First-principles data

[DFT-PBEsol] Cu2HgSnS2Te2 (space group #5): average volume per atom = 24.8 Å³/atom
[DFT-PBEsol] Ca4PNBr2 (space group #10): compression modulus = 47 GPa
[DFT-HSE06] Z-phase TaCrN: compression modulus = 333 GPa
[DFT-r2SCAN] TaNb3Pt (space group Cmmm): electronic density of states near the Fermi level (within about 0.4 eV) = 1.008 states/eV per atom, highest Gamma-point phonon wavenumber of the calculated cell = 237.2 cm-1, Ta4Pt–Nb4Pt mixing energy (Fmmm endmembers as reference) = 1.997 meV atom⁻¹
[PET-OMat-S (machine-learned potential)] ZnIn6SnN8 (space group #111): average volume per atom = 15.6 Å³/atom
[MACE-MPA-0 (machine-learned potential)] Cd4Bi2O (space group #139): enthalpy of formation = -0.21 eV/atom
[SevenNet-0 (machine-learned potential)] KHBr2 (space group #166): compression modulus = 8 GPa
[DFT-r2SCAN] ZnIn2SiP4 (space group #121): enthalpy of formation = -0.36 eV/atom
[PET-OMAD-S (machine-learned potential)] KBC (space group #187): compression modulus = 112 GPa
[DFT-r2SCAN] 15R-ZnS, -4.5% uniaxial strain along [1-100]: avg. transverse strain εT = 1.350 %
[r2SCAN+rVV10] GeClBr (space group #12): d_min(Br–first shell) = 2.680 Å, distance from bromine to the furthest atom in its first coordination sphere = 3.424 Å
[DFT-PBEsol] Co3AlNi2 (space group #156): enthalpy of formation = -0.07 eV/atom
[DFT-HSE06] CaLaRu2Sn2 (space group #99), +4.5% biaxial strain in the (001) plane: calculated electronic band gap = 0.00 eV
[HSE06+BSE] KN3 (space group #166): exciton binding energy (lowest direct state) = 4.085 eV, optical gap (lowest bright exciton) = 4.506 eV
[DFT-PBEsol] RbAgH2Cl4 (space group I222): average volume per atom = 23.4 Å³/atom
[DSH] COTe (space group R3m): calculated electronic band gap = 5.51 eV